| crystal | symmetry | case | method | remark | result |
|---|---|---|---|---|---|
| Ca4Rh3H12 | Im-3m | - | PBEsol+DMFT | - | largest lasting moment of a d shell in the paramagnet 0.029 μB; largest instantaneous moment of a d shell 1.036 μB |
| WSe3 | Cmcm | - | r2SCAN+rVV10 | - | bulk modulus 39 GPa |
| AcSCl (110) | F-43m | film 7.4 angstroms in thickness | HISS | - | calculated smallest direct gap 4.342 eV |
| Hf3ZrC2N2 (010) | C2/m | film 8.1 angstroms in thickness | TM | - | work function 3.21 eV |
| Fe3Ir | R-3m | - | vdW-DF-C09 | - | density of states within about 0.4 eV of the Fermi level 0.829 states/eV per atom; spin polarisation near the Fermi level -5.88 %; largest spin moment on one atom 2.690 μB |
| CdSnZnO3 | P21/m | (010) surface, 4.4 Å film | HSE06 | doubtful | calculated smallest direct gap 2.741 eV |
| Ba2Pd3AgSb4 | P-4m2 | neutral Ba self-interstitial (Ba(i)), calculated in a cell of 30 atoms | optB88-vdW | - | density of states within about 0.4 eV of the Fermi level 0.439 states/eV per atom |
| AgCu2PS4 | Pmn21 | - | HISS | - | calculated widest gap near the Fermi level 3.205 eV; calculated gap between filled and empty levels 3.205 eV |
| FeCo2Pt5Ni2 | P4/mmm | - | r2SCAN+rVV10 | - | density of states within about 0.4 eV of the Fermi level 0.869 states/eV per atom; spin polarisation near the Fermi level -60.38 %; largest spin moment on one atom 3.267 μB |
| Hf3Ru2Pd (101) | P4/mmm | film 12.1 angstroms in thickness | rev-vdW-DF2 | - | work function 3.89 eV |
| A15 Nb3Ge | - | substitutional Sc impurity at the Nb site (ScNb), Sc doping level: 16.7% | HSE06 | - | density of states within about 0.4 eV of the Fermi level 0.730 states/eV per atom |
| TaNb3AsP3 | C2 | substitutional Se impurity at the P site (SeP) (next to 4 Nb and 2 Ta), Se doping level: 8.33% | rev-vdW-DF2 | - | calculated gap between filled and empty levels 0.000 eV |